Relaxed structures from a DFT study of these cases:
- B on Si's site with added H near the interface of Si4O5N2 on Si(001)
- B on Si's site near the interface of Si4O5N2 on Si(001)

They can include metastable forms and reference structures, such as a clean host or a free molecule. Learned potentials proposed many of the starting structures, and made any amorphous part.

A periodic cell (BH7N22O54Si153, charge +1, net moment 1 μB), relaxed in r2SCAN:
237
Lattice="11.5491 0 0 0 11.5491 0 -0.5436 -0.5228 28.8671" pbc="T T T"
O 10.922 7.288 0.152
O 3.313 11.326 0.342
O 0.404 11.35 0.318
Si 10.308 11.417 0.498
Si 9.307 3.842 0.561
O 5.161 6.023 0.601
Si 4.958 11.253 0.623
Si 2.204 3.558 0.651
Si 4.585 7.535 0.654
Si 5.202 3.281 0.819
Si 9.479 7.443 0.99
Si 2.283 7.589 1.013
Si 1.854 11.352 1.129
Si 9.566 1.79 1.816
O 5.561 8.074 1.847
Si 5.481 5.232 2.041
Si 1.8 5.527 2.03
Si 9.555 9.574 1.962
Si 5.495 1.46 2.143
Si 1.843 1.833 2.247
Si 9.388 5.516 2.226
Si 5.54 9.662 2.299
Si 1.823 9.416 2.39
Si 7.591 1.722 3.27
Si 11.355 1.861 3.417
Si 7.401 5.602 3.417
Si 11.408 5.557 3.429
Si 7.623 9.654 3.398
Si 3.655 5.554 3.508
Si 11.338 9.461 3.517
Si 3.705 1.722 3.635
Si 3.69 9.566 3.75
Si 7.501 3.652 4.742
Si 7.503 7.608 4.708
Si 7.588 -0.065 4.829
Si 11.36 7.499 4.817
Si 11.363 11.45 4.798
Si 3.701 3.686 4.926
Si 11.379 3.706 4.869
Si 3.703 7.507 4.882
Si 3.648 11.446 5.068
Si 9.409 7.535 6.139
Si 9.475 -0.099 6.209
Si 1.747 3.685 6.244
Si 5.647 3.675 6.222
Si 9.415 3.704 6.172
Si 1.737 7.536 6.191
Si 5.645 7.556 6.189
Si 5.666 11.432 6.237
Si 1.668 -0.107 6.266
Si 9.42 5.634 7.547
Si 1.712 9.475 7.544
Si 9.444 9.478 7.516
Si 1.723 1.789 7.628
Si 5.63 1.778 7.61
Si 9.45 1.803 7.587
Si 1.744 5.631 7.585
Si 5.646 5.629 7.56
Si 5.62 9.48 7.559
Si 3.681 1.764 8.933
Si 3.697 5.64 8.923
Si 11.353 5.641 8.932
Si 3.652 9.498 8.877
Si 7.538 9.486 8.917
Si 11.354 9.489 8.908
Si 7.536 1.78 8.969
Si 11.359 1.79 8.97
Si 7.533 5.638 8.956
Si -0.18 -0.156 10.311
Si 3.659 -0.162 10.285
Si 7.519 -0.158 10.315
Si -0.178 3.71 10.305
Si 3.683 3.691 10.274
Si 7.521 3.71 10.31
Si -0.175 7.592 10.28
Si 3.658 7.6 10.262
Si 7.528 7.58 10.294
Si 1.766 3.67 11.646
Si 9.463 7.61 11.643
Si 5.577 7.663 11.626
Si 1.758 -0.166 11.681
Si 5.565 -0.161 11.661
Si 9.445 -0.153 11.676
Si 5.587 3.716 11.66
Si 9.446 3.679 11.652
Si 1.745 7.57 11.664
Si 9.505 5.645 12.904
Si 5.505 5.723 12.903
Si 5.568 1.761 13.006
Si 9.43 1.762 13.043
Si 1.752 5.598 12.973
Si 1.741 1.757 13.051
Si 1.797 9.477 13.081
Si 5.608 9.529 13.117
Si 9.433 9.503 13.074
Si 7.51 5.805 14.069
Si -0.169 5.482 14.327
Si -0.201 1.685 14.419
Si 7.476 1.735 14.386
Si 3.679 1.799 14.415
Si 3.64 5.714 14.377
Si -0.169 9.416 14.39
Si 3.704 9.459 14.533
Si 7.546 9.63 14.525
Si 7.307 3.874 15.284
Si -0.028 7.421 15.614
Si 7.506 7.567 15.627
Si 3.637 3.775 15.724
Si -0.192 -0.248 15.803
Si 3.736 -0.097 15.813
Si 11.249 3.567 15.812
Si 3.583 7.524 15.958
Si 7.62 -0.005 16.06
Si 9.046 3.863 16.745
Si 5.613 4.466 16.813
Si 9.511 7.11 16.781
B 1.647 7.595 16.834
Si 1.742 0.157 17.021
H 1.701 1.655 17.008
Si 1.698 4.088 17.033
Si 5.708 6.836 16.976
H 1.604 5.599 17.159
Si 5.579 -0.027 17.314
N 9.277 5.439 17.382
Si 9.684 -0.052 17.489
O 8.297 2.769 17.785
O 1.368 8.052 18.068
O 5.371 10.116 18.199
N 5.646 1.35 18.44
O 6.039 3.964 18.352
N 9.795 7.617 18.434
O 10.244 1.104 18.544
O 2.021 3.56 18.544
O 6.255 6.976 18.523
O 9.483 10.212 18.461
Si 6.896 2.606 18.618
Si 9.68 5.981 18.934
Si 1.846 -0.057 19.366
O 11.092 5.359 19.43
Si 9.394 8.919 19.435
O 3.412 8.663 19.512
Si 4.432 9.932 19.537
N 3.562 -0.113 19.613
Si 1.799 8.406 19.603
Si 4.545 1.308 19.813
Si 7.124 7.052 19.894
N 1.041 1.451 19.984
N 7.802 8.65 20.014
N 1.178 9.99 20.041
Si 10.862 1.3 20.054
O 7.405 2.318 20.118
Si 1.929 2.99 20.057
N 8.465 5.903 20.112
O 1.324 7.081 20.49
N 3.487 2.497 20.61
O 7.564 -0.312 20.796
Si 0.432 5.677 20.753
O 10.378 9.009 20.775
O 5.411 9.685 20.798
O 10.588 -0.027 20.926
O 10.152 2.491 20.899
O 1.333 4.289 20.936
H 6.138 6.829 20.951
Si 7.016 9.736 21.064
Si 7.06 1.173 21.24
Si -0.1 10.182 21.188
N 5.381 1.135 21.358
Si 9.018 5.642 21.717
N 10.764 5.876 21.997
H 2.933 0.478 22.113
Si 3.896 1.581 22.1
O 8.637 4.155 22.224
Si 9.261 2.669 22.267
O 8.01 1.642 22.46
O 8.112 6.698 22.547
O 7.316 9.27 22.601
O 0.563 10.362 22.667
Si 7.238 7.815 23.313
O 5.651 7.423 23.368
O 10.187 2.451 23.564
O 3.959 2.035 23.665
H 1.28 4.744 23.718
Si 10.973 6.167 23.693
O 10.809 7.752 24.048
Si 1.021 10.883 24.163
H 7.075 4.384 24.322
N 0.87 5.466 24.296
O 3.236 8.091 24.339
O 2.527 -0.079 24.385
O 9.661 5.541 24.441
O 0.064 0.549 24.617
Si 4.716 7.51 24.686
Si 3.591 1.028 24.93
Si 10.5 1.666 24.937
N 7.846 7.747 24.916
N 0.887 9.48 25.128
N 7.119 4.948 25.16
Si 8.396 6.082 25.304
Si 10.913 8.751 25.329
O 4.926 0.263 25.434
O 4.607 6.025 25.372
O 9.798 9.914 25.427
Si 2.205 8.498 25.546
O 9.22 0.923 25.6
N 5.388 8.617 25.824
O 11.02 2.777 25.978
Si 1.356 5.546 25.953
Si 7.071 8.828 26.032
N 7.285 10.551 26.029
O 3.039 1.938 26.151
Si 5.742 5.142 26.159
O 1.821 7.071 26.219
Si 8.913 11.016 26.237
O 2.482 4.462 26.385
Si 5.947 -0.084 26.66
O 10.886 7.904 26.703
O 2.966 9.373 26.664
N 5.105 3.669 26.791
N 8.877 6.145 26.934
Si 3.41 3.285 27.008
N 0.014 5.25 27.002
Si 4.464 9.099 27.173
O 6.505 1.295 27.311
Si -0.386 3.613 27.343
O 6.299 6.027 27.415
Si 10.465 6.504 27.412
O 7.467 8.375 27.55
O 9.243 11.014 27.833
Si 6.088 2.752 27.922
Si 7.634 6.787 27.936
N 5.109 10.536 27.889
O 0.725 2.829 28.208
O 4.391 7.89 28.229
O 9.895 3.592 28.317
O 7.434 3.451 28.484
H 1.213 7.315 28.529
N 3.197 2.991 28.732

A periodic cell (BH7N22O54Si153, charge +2), relaxed in r2SCAN:
237
Lattice="11.5491 0 0 0 11.5491 0 -0.5436 -0.5228 28.8671" pbc="T T T"
O 10.922 7.288 0.152
O 0.402 11.35 0.331
O 3.314 11.329 0.356
Si 10.305 11.42 0.494
Si 2.204 3.556 0.646
Si 9.305 3.845 0.557
O 5.163 6.022 0.606
Si 4.961 11.258 0.618
Si 4.589 7.535 0.653
Si 5.202 3.279 0.811
Si 9.477 7.442 0.983
Si 2.284 7.588 1.008
Si 1.853 11.353 1.133
Si 9.564 1.792 1.821
O 5.564 8.077 1.848
Si 5.482 5.231 2.043
Si 1.801 5.527 2.034
Si 9.55 9.572 1.964
Si 5.498 1.464 2.148
Si 9.388 5.518 2.228
Si 1.84 1.837 2.255
Si 5.541 9.662 2.305
Si 1.822 9.409 2.395
Si 7.593 1.722 3.274
Si 11.353 1.862 3.419
Si 7.402 5.6 3.419
Si 11.408 5.555 3.428
Si 7.623 9.656 3.403
Si 3.655 5.549 3.508
Si 11.334 9.464 3.516
Si 3.706 1.721 3.635
Si 3.687 9.564 3.752
Si 7.501 3.654 4.747
Si 7.503 7.609 4.711
Si 7.589 -0.064 4.835
Si 11.362 7.499 4.818
Si 11.363 11.449 4.805
Si 3.7 3.684 4.932
Si 11.378 3.708 4.875
Si 3.705 7.502 4.886
Si 3.65 11.443 5.072
Si 9.409 7.536 6.138
Si 9.474 -0.097 6.213
Si 1.747 3.684 6.246
Si 5.648 3.675 6.224
Si 9.416 3.705 6.175
Si 1.739 7.537 6.191
Si 5.646 7.556 6.189
Si 5.667 11.434 6.24
Si 1.669 -0.106 6.27
Si 9.421 5.636 7.547
Si 1.717 9.474 7.548
Si 9.446 9.478 7.517
Si 1.725 1.79 7.632
Si 5.629 1.78 7.614
Si 9.451 1.806 7.59
Si 1.744 5.631 7.586
Si 5.644 5.629 7.561
Si 5.621 9.481 7.56
Si 3.682 1.765 8.937
Si 3.697 5.641 8.923
Si 11.353 5.643 8.931
Si 3.656 9.498 8.881
Si 7.539 9.487 8.917
Si 11.355 9.49 8.907
Si 7.536 1.78 8.97
Si 11.36 1.791 8.971
Si 7.533 5.639 8.954
Si -0.177 -0.155 10.309
Si 3.661 -0.161 10.287
Si 7.52 -0.157 10.314
Si -0.177 3.712 10.303
Si 3.681 3.693 10.274
Si 7.521 3.712 10.307
Si -0.173 7.592 10.277
Si 3.659 7.598 10.264
Si 7.528 7.58 10.292
Si 1.765 3.672 11.647
Si 9.447 3.679 11.649
Si 9.463 7.612 11.64
Si 5.58 7.663 11.627
Si 1.758 -0.165 11.681
Si 5.568 -0.16 11.663
Si 9.447 -0.153 11.672
Si 5.588 3.717 11.659
Si 1.745 7.573 11.665
Si 9.507 5.646 12.897
Si 5.5 5.722 12.902
Si 1.742 1.758 13.049
Si 5.568 1.765 13.004
Si 9.431 1.761 13.037
Si 1.752 5.602 12.969
Si 1.799 9.478 13.08
Si 5.608 9.529 13.115
Si 9.433 9.504 13.068
Si 7.513 5.804 14.069
Si -0.169 5.482 14.328
Si -0.202 1.683 14.419
Si 7.48 1.733 14.386
Si 3.679 1.8 14.416
Si 3.637 5.716 14.38
Si -0.171 9.417 14.39
Si 3.705 9.463 14.533
Si 7.548 9.631 14.524
Si 7.303 3.872 15.28
Si -0.027 7.421 15.609
Si 7.504 7.568 15.62
Si 3.635 3.775 15.722
Si -0.19 -0.247 15.802
Si 3.735 -0.096 15.813
Si -0.296 3.567 15.806
Si 3.585 7.529 15.956
Si 7.621 -0.005 16.059
Si 9.045 3.861 16.747
Si 5.612 4.465 16.814
Si 9.51 7.107 16.784
B 1.646 7.601 16.838
Si 1.742 0.156 17.025
H 1.697 1.654 17.001
Si 1.699 4.088 17.037
Si 5.709 6.837 16.978
H 1.603 5.599 17.161
Si 5.579 -0.027 17.318
N 9.278 5.437 17.378
Si 9.687 -0.052 17.493
O 8.295 2.768 17.778
O 1.366 8.054 18.067
O 5.37 10.114 18.194
O 6.041 3.963 18.348
N 5.645 1.351 18.437
N 9.794 7.615 18.431
O 10.244 1.106 18.542
O 2.022 3.554 18.542
O 6.26 6.974 18.519
O 9.483 10.209 18.455
Si 6.895 2.604 18.62
Si 9.679 5.98 18.936
Si 1.846 -0.058 19.373
O 11.092 5.358 19.425
Si 9.393 8.919 19.436
O 3.412 8.661 19.505
Si 4.433 9.93 19.536
N 3.564 -0.114 19.609
Si 1.8 8.406 19.607
Si 4.544 1.307 19.815
Si 7.124 7.052 19.897
N 1.041 1.449 19.984
N 7.801 8.649 20.013
N 1.179 9.989 20.043
Si 10.862 1.3 20.056
O 7.407 2.316 20.115
Si 1.93 2.988 20.059
N 8.464 5.902 20.111
O 1.324 7.079 20.486
N 3.487 2.495 20.609
O 7.564 -0.313 20.792
Si 0.431 5.676 20.752
O 10.38 9.006 20.772
O 5.412 9.683 20.795
O 10.586 -0.03 20.922
O 10.152 2.491 20.898
O 1.332 4.288 20.932
H 6.133 6.828 20.948
Si 7.017 9.736 21.064
Si 7.061 1.172 21.24
Si -0.101 10.181 21.19
N 5.382 1.135 21.356
Si 9.018 5.64 21.718
N 10.764 5.875 21.994
H 2.935 0.477 22.113
Si 3.898 1.581 22.101
O 8.636 4.154 22.223
Si 9.261 2.669 22.268
O 8.011 1.64 22.459
O 8.11 6.698 22.545
O 7.317 9.271 22.6
O 0.56 10.362 22.668
Si 7.237 7.815 23.312
O 5.65 7.425 23.367
O 10.189 2.452 23.563
O 3.961 2.034 23.666
H 1.284 4.746 23.718
Si 10.973 6.167 23.691
O 10.809 7.751 24.047
Si 1.02 10.883 24.163
H 7.073 4.383 24.321
N 0.87 5.466 24.296
O 3.235 8.093 24.341
O 2.527 -0.081 24.385
O 9.661 5.54 24.44
O 0.064 0.549 24.619
Si 4.715 7.512 24.684
Si 3.59 1.026 24.929
Si 10.5 1.666 24.934
N 7.846 7.746 24.915
N 0.886 9.48 25.129
N 7.118 4.947 25.159
Si 8.396 6.081 25.301
Si 10.912 8.75 25.328
O 4.925 0.261 25.436
O 4.605 6.027 25.372
O 9.797 9.913 25.428
Si 2.204 8.499 25.548
O 9.219 0.925 25.599
N 5.388 8.617 25.824
O 11.019 2.776 25.978
Si 1.356 5.547 25.952
Si 7.072 8.828 26.031
N 7.285 10.55 26.032
O 3.038 1.935 26.152
Si 5.741 5.144 26.155
O 1.821 7.071 26.222
Si 8.914 11.017 26.233
O 2.48 4.462 26.389
Si 5.949 -0.084 26.657
O 10.885 7.906 26.704
O 2.964 9.373 26.669
N 5.104 3.67 26.79
N 8.876 6.142 26.933
Si 3.41 3.284 27
N 0.014 5.251 27.003
Si 4.463 9.099 27.17
O 6.508 1.294 27.313
Si -0.388 3.614 27.339
O 6.295 6.024 27.417
Si 10.464 6.505 27.409
O 7.466 8.375 27.551
O 9.245 11.017 27.833
Si 6.088 2.752 27.914
Si 7.632 6.786 27.93
N 5.109 10.538 27.89
O 0.72 2.828 28.211
O 4.394 7.896 28.234
O 9.896 3.592 28.32
O 7.43 3.452 28.488
H 1.21 7.317 28.527
N 3.196 2.988 28.732

A periodic cell (BH7N22O54Si153), relaxed in r2SCAN:
237
Lattice="11.5491 0 0 0 11.5491 0 -0.5436 -0.5228 28.8671" pbc="T T T"
O 10.921 7.297 0.146
O 0.401 11.349 0.299
O 3.308 11.32 0.32
Si 10.306 11.416 0.492
Si 2.204 3.557 0.646
Si 9.308 3.842 0.566
O 5.156 6.025 0.592
Si 4.951 11.249 0.62
Si 4.577 7.536 0.651
Si 5.204 3.284 0.821
Si 9.478 7.446 0.992
Si 2.276 7.592 1.013
Si 1.851 11.351 1.119
Si 9.562 1.787 1.808
O 5.551 8.073 1.843
Si 5.473 5.236 2.038
Si 1.793 5.526 2.017
Si 9.552 9.578 1.956
Si 5.484 1.457 2.133
Si 1.838 1.828 2.23
Si 9.38 5.518 2.223
Si 5.532 9.665 2.29
Si 1.817 9.425 2.382
Si 7.582 1.721 3.265
Si 11.35 1.858 3.413
Si 7.391 5.607 3.417
Si 11.401 5.56 3.428
Si 7.616 9.653 3.392
Si 3.646 5.561 3.505
Si 11.334 9.458 3.517
Si 3.695 1.725 3.632
Si 3.686 9.57 3.745
Si 7.489 3.652 4.737
Si 7.492 7.61 4.71
Si 7.575 -0.065 4.825
Si 11.345 7.5 4.816
Si 11.35 11.45 4.794
Si 3.689 3.688 4.917
Si 11.368 3.704 4.861
Si 3.689 7.514 4.877
Si 3.633 11.453 5.06
Si 9.397 7.534 6.146
Si 9.462 -0.103 6.212
Si 1.734 3.686 6.24
Si 5.634 3.677 6.219
Si 9.403 3.703 6.17
Si 1.724 7.537 6.191
Si 5.63 7.557 6.189
Si 5.65 11.433 6.234
Si 1.656 -0.107 6.264
Si 1.691 9.479 7.542
Si 9.425 9.476 7.53
Si 1.706 1.79 7.625
Si 5.614 1.779 7.608
Si 9.432 1.803 7.59
Si 1.729 5.631 7.584
Si 5.633 5.629 7.561
Si 9.403 5.631 7.553
Si 5.602 9.483 7.559
Si 3.664 1.766 8.934
Si 3.68 5.637 8.924
Si 11.34 5.636 8.937
Si 3.63 9.499 8.876
Si 7.511 9.484 8.931
Si 11.343 9.488 8.92
Si 7.515 1.782 8.976
Si 11.345 1.792 8.975
Si 7.515 5.633 8.963
Si -0.194 -0.151 10.324
Si 3.639 -0.162 10.286
Si 7.496 -0.155 10.329
Si -0.194 3.708 10.316
Si 3.666 3.688 10.282
Si 7.496 3.71 10.324
Si -0.19 7.587 10.29
Si 3.636 7.6 10.261
Si 7.497 7.572 10.309
Si 5.538 7.643 11.641
Si 9.44 7.612 11.641
Si 1.749 -0.162 11.695
Si 5.535 -0.156 11.673
Si 9.427 -0.147 11.686
Si 1.752 3.664 11.659
Si 5.559 3.718 11.68
Si 9.426 3.685 11.658
Si 1.734 7.556 11.674
Si 9.47 5.654 12.908
Si 5.534 1.764 13.029
Si 1.734 5.585 12.998
Si 5.443 5.711 12.95
Si 1.736 1.759 13.08
Si 9.408 1.772 13.052
Si 1.784 9.469 13.082
Si 5.593 9.523 13.113
Si 9.422 9.502 13.08
Si 7.471 5.823 14.063
Si -0.201 5.48 14.319
Si -0.218 1.675 14.423
Si 7.45 1.747 14.388
Si -0.175 9.406 14.393
Si 3.662 1.804 14.473
Si 3.578 5.66 14.47
Si 3.695 9.436 14.523
Si 7.53 9.633 14.519
Si 7.229 3.893 15.263
Si -0.047 7.406 15.624
Si 7.481 7.577 15.631
Si -0.199 -0.253 15.805
Si 3.743 -0.131 15.808
Si 11.084 3.571 15.777
Si 3.617 3.729 15.891
Si 3.562 7.524 15.981
Si 7.619 0 16.05
Si 8.948 3.878 16.703
Si 5.608 4.48 16.832
Si 9.483 7.113 16.771
B 1.632 7.656 16.827
Si 1.754 0.131 17.005
H 1.781 1.629 17.041
Si 5.693 6.845 16.99
O 0.511 3.716 17.094
Si 5.589 -0.04 17.301
N 9.239 5.44 17.373
Si 9.673 -0.044 17.476
Si 2.035 3.963 17.655
O 8.269 2.756 17.761
H 2.193 5.436 17.927
O 1.338 8.092 18.061
O 5.391 10.111 18.203
N 5.652 1.344 18.424
O 6.042 3.972 18.373
N 9.77 7.622 18.425
O 10.231 1.119 18.523
O 6.239 6.986 18.54
O 9.468 10.226 18.461
Si 6.888 2.604 18.612
Si 9.66 5.982 18.915
Si 1.857 -0.054 19.337
O 11.078 5.39 19.415
Si 9.385 8.929 19.426
O 3.413 8.665 19.494
Si 4.44 9.93 19.529
N 3.572 -0.115 19.603
Si 1.798 8.429 19.594
Si 4.562 1.297 19.794
N 1.067 1.487 19.903
Si 1.996 3.026 19.905
Si 7.122 7.054 19.9
Si 10.885 1.336 20.011
N 7.8 8.651 20.021
N 1.189 10.008 20.043
O 7.406 2.313 20.109
N 8.461 5.902 20.111
O 1.32 7.11 20.479
N 3.521 2.513 20.553
Si 0.44 5.696 20.716
O 7.563 -0.315 20.8
O 1.382 4.325 20.808
O 10.375 9.041 20.764
O 5.407 9.682 20.801
O 10.627 0.015 20.902
O 10.172 2.514 20.877
H 6.144 6.831 20.965
Si 7.013 9.734 21.067
Si 7.064 1.174 21.235
Si -0.096 10.207 21.176
N 5.383 1.131 21.352
Si 9.032 5.642 21.707
N 10.784 5.867 21.984
H 2.901 0.528 22.079
Si 3.894 1.604 22.07
Si 9.28 2.671 22.248
O 8.652 4.156 22.22
O 8.027 1.645 22.445
O 8.132 6.703 22.543
O 7.314 9.271 22.604
O 0.552 10.381 22.663
Si 7.247 7.811 23.31
O 5.661 7.413 23.364
O 10.206 2.442 23.545
O 3.964 2.045 23.641
H 1.27 4.718 23.727
Si 10.985 6.165 23.683
O 10.824 7.752 24.035
Si 1.025 10.893 24.157
H 7.086 4.381 24.318
N 0.878 5.462 24.29
O 3.245 8.086 24.327
O 2.535 -0.07 24.361
O 9.669 5.544 24.431
O 0.077 0.558 24.632
Si 4.724 7.505 24.682
Si 3.599 1.038 24.911
Si 10.502 1.67 24.931
N 7.854 7.747 24.911
N 0.895 9.482 25.114
N 7.127 4.949 25.153
Si 8.405 6.082 25.3
Si 10.919 8.753 25.318
O 4.932 0.27 25.417
O 4.615 6.019 25.364
O 9.804 9.915 25.413
Si 2.212 8.499 25.533
O 9.219 0.92 25.58
N 5.393 8.612 25.817
O 10.999 2.79 25.972
Si 1.36 5.546 25.951
Si 7.075 8.827 26.027
N 7.286 10.55 26.018
O 3.044 1.948 26.129
Si 5.75 5.138 26.155
O 1.823 7.074 26.203
Si 8.915 11.015 26.228
O 2.488 4.465 26.378
O 2.973 9.375 26.646
Si 5.946 -0.084 26.653
O 10.89 7.906 26.691
N 5.111 3.668 26.785
N 8.883 6.146 26.928
Si 3.414 3.286 27.006
N 0.018 5.254 26.998
Si 4.467 9.097 27.168
O 6.503 1.294 27.303
Si -0.386 3.617 27.344
O 6.306 6.027 27.407
Si 10.47 6.509 27.41
O 7.472 8.374 27.543
O 9.243 11.015 27.821
Si 6.091 2.751 27.924
Si 7.641 6.787 27.935
N 5.109 10.535 27.878
O 0.735 2.827 28.188
O 4.387 7.885 28.218
O 9.907 3.603 28.329
O 7.446 3.446 28.467
H 1.216 7.318 28.524
N 3.2 2.99 28.723

A periodic cell (BH7N22O54Si153), relaxed in r2SCAN:
237
Lattice="11.5491 0 0 0 11.5491 0 -0.5436 -0.5228 28.8671" pbc="T T T"
O 10.917 7.289 0.158
O 3.305 11.326 0.323
O 0.398 11.354 0.3
Si 10.303 11.418 0.501
Si 9.304 3.84 0.556
O 5.149 6.026 0.591
Si 4.948 11.254 0.622
Si 2.198 3.561 0.659
Si 4.574 7.538 0.651
Si 5.193 3.283 0.825
Si 9.474 7.448 1
Si 2.273 7.59 1.013
Si 1.848 11.355 1.121
Si 9.563 1.791 1.81
O 5.554 8.074 1.838
Si 5.472 5.237 2.036
Si 1.796 5.529 2.025
Si 9.555 9.58 1.961
Si 5.485 1.458 2.135
Si 1.839 1.829 2.236
Si 9.386 5.514 2.22
Si 5.535 9.666 2.285
Si 1.818 9.425 2.377
Si 7.584 1.724 3.263
Si 11.352 1.862 3.413
Si 7.395 5.604 3.411
Si 11.404 5.562 3.43
Si 7.617 9.655 3.389
Si 3.651 5.565 3.507
Si 11.339 9.459 3.516
Si 3.698 1.727 3.633
Si 3.688 9.57 3.738
Si 7.495 3.653 4.736
Si 7.498 7.611 4.703
Si 7.581 -0.062 4.819
Si 11.353 7.503 4.815
Si 11.36 11.453 4.787
Si 3.696 3.69 4.917
Si 11.375 3.706 4.863
Si 3.697 7.518 4.875
Si 3.638 11.45 5.053
Si 9.403 7.539 6.14
Si 9.473 -0.099 6.198
Si 1.743 3.688 6.24
Si 5.64 3.679 6.217
Si 9.41 3.704 6.169
Si 1.733 7.54 6.189
Si 5.639 7.563 6.186
Si 5.654 11.432 6.223
Si 1.665 -0.108 6.257
Si 9.413 5.636 7.545
Si 1.705 9.482 7.539
Si 9.438 9.486 7.516
Si 1.72 1.787 7.618
Si 5.618 1.774 7.596
Si 9.447 1.798 7.582
Si 1.741 5.635 7.581
Si 5.643 5.634 7.554
Si 5.613 9.49 7.555
Si 3.675 1.763 8.93
Si 3.693 5.642 8.92
Si 11.349 5.64 8.929
Si 3.644 9.505 8.877
Si 7.531 9.503 8.918
Si 11.353 9.495 8.908
Si 7.522 1.766 8.953
Si 11.361 1.788 8.967
Si 7.525 5.64 8.953
Si -0.176 -0.153 10.322
Si 3.654 -0.158 10.293
Si 7.506 -0.15 10.337
Si -0.178 3.707 10.301
Si 3.679 3.69 10.269
Si 7.506 3.693 10.281
Si -0.179 7.596 10.275
Si 3.655 7.606 10.26
Si 7.518 7.594 10.284
Si 1.766 3.674 11.647
Si 5.587 3.701 11.645
Si 9.425 3.653 11.613
Si 9.452 7.622 11.624
Si 5.574 7.669 11.622
Si 1.762 -0.158 11.702
Si 5.546 -0.16 11.692
Si 9.449 -0.128 11.685
Si 1.741 7.571 11.66
Si 9.454 5.626 12.83
Si 5.517 5.712 12.87
Si 5.553 1.772 13.031
Si 1.759 5.606 12.976
Si 1.745 1.772 13.073
Si 9.446 1.785 13.069
Si 1.811 9.469 13.092
Si 5.578 9.515 13.146
Si 9.416 9.515 13.064
Si 7.504 5.783 14.054
Si -0.235 5.43 14.223
Si 3.683 5.691 14.348
Si 7.479 1.734 14.386
Si -0.172 9.487 14.368
Si -0.179 1.765 14.464
Si 3.669 1.831 14.458
Si 7.538 9.633 14.523
Si 3.683 9.412 14.599
Si 7.338 3.864 15.296
Si -0.277 7.402 15.412
Si 7.502 7.56 15.601
Si -0.193 -0.197 15.815
Si 3.736 -0.1 15.815
Si 3.604 3.827 15.777
Si -0.223 3.678 15.88
Si 3.645 7.413 15.998
Si 7.619 -0.008 16.061
H 1.146 7.205 16.056
Si 9.079 3.864 16.754
Si 5.631 4.444 16.806
Si 9.448 7.092 16.807
Si 1.753 0.205 17.01
H 1.737 1.703 17.043
Si 5.756 6.797 16.967
Si 1.754 4.559 17.116
B 1.944 6.818 17.162
Si 5.58 -0.042 17.312
N 9.272 5.439 17.422
Si 9.673 -0.041 17.485
O 8.311 2.763 17.784
O 1.496 7.636 18.186
O 5.376 10.106 18.207
N 5.655 1.339 18.434
O 6.048 3.95 18.355
N 9.806 7.631 18.428
O 10.234 1.111 18.542
O 6.288 6.965 18.518
O 9.475 10.223 18.462
Si 6.908 2.596 18.612
O 1.991 3.767 18.561
Si 9.712 5.998 18.957
Si 1.85 -0.075 19.329
Si 9.393 8.93 19.433
O 11.13 5.407 19.465
O 3.434 8.642 19.535
Si 4.435 9.923 19.545
N 3.562 -0.123 19.612
Si 1.831 8.306 19.625
Si 4.542 1.307 19.793
N 1.058 1.48 19.927
Si 7.139 7.051 19.895
Si 10.883 1.308 20.036
Si 1.931 3.042 20.015
N 7.804 8.654 20.016
N 1.181 9.931 19.971
O 7.41 2.308 20.115
N 8.49 5.919 20.128
N 3.489 2.516 20.564
O 1.35 7.084 20.664
O 7.562 -0.313 20.807
Si 0.447 5.679 20.818
O 10.375 9.007 20.773
O 5.414 9.688 20.81
O 10.648 -0.034 20.899
O 10.155 2.475 20.903
H 6.148 6.825 20.948
O 1.324 4.274 20.989
Si 7.018 9.733 21.07
Si 7.05 1.173 21.239
Si -0.066 10.156 21.15
N 5.368 1.144 21.348
Si 9.016 5.636 21.734
N 10.75 5.86 22.03
H 2.895 0.524 22.086
Si 3.879 1.609 22.072
O 8.624 4.144 22.217
Si 9.255 2.661 22.264
O 8 1.639 22.461
O 8.1 6.684 22.565
O 7.32 9.263 22.604
O 0.61 10.339 22.628
Si 7.231 7.81 23.321
O 5.643 7.423 23.369
O 3.95 2.048 23.643
O 10.174 2.458 23.567
H 1.252 4.722 23.733
Si 10.96 6.158 23.717
O 10.796 7.744 24.065
Si 1.026 10.875 24.132
H 7.072 4.379 24.338
N 0.863 5.461 24.305
O 3.23 8.09 24.334
O 2.526 -0.072 24.367
O 9.647 5.531 24.461
O 0.051 0.535 24.566
Si 4.71 7.512 24.688
Si 3.588 1.041 24.913
Si 10.505 1.66 24.928
N 7.836 7.748 24.923
N 0.881 9.481 25.111
N 7.109 4.951 25.17
Si 8.385 6.085 25.319
Si 10.908 8.753 25.337
O 4.924 0.277 25.418
O 4.6 6.029 25.376
O 9.791 9.913 25.433
Si 2.198 8.499 25.538
O 9.229 0.922 25.603
N 5.379 8.623 25.821
O 11.049 2.762 25.968
Si 1.349 5.546 25.96
Si 7.061 8.835 26.036
N 7.277 10.557 26.023
O 3.034 1.949 26.133
Si 5.733 5.146 26.169
O 1.812 7.074 26.213
Si 8.907 11.018 26.242
O 2.476 4.467 26.391
Si 5.937 -0.076 26.654
O 10.887 7.91 26.713
O 2.956 9.379 26.652
N 5.097 3.673 26.794
N 8.87 6.157 26.944
Si 3.403 3.286 27.013
N 0.002 5.249 27.001
Si 4.452 9.106 27.171
O 6.497 1.302 27.304
Si -0.39 3.606 27.337
O 6.293 6.037 27.418
Si 10.461 6.508 27.42
O 7.455 8.385 27.554
O 9.228 11.012 27.836
Si 6.078 2.755 27.929
Si 7.627 6.798 27.948
N 5.099 10.544 27.878
O 0.717 2.833 28.213
O 4.376 7.893 28.22
O 9.873 3.572 28.282
O 7.422 3.457 28.489
H 1.21 7.308 28.525
N 3.188 2.988 28.729
